* MgMo3S4 [P1]: HSE06 theoretical electronic band gap 2.0 eV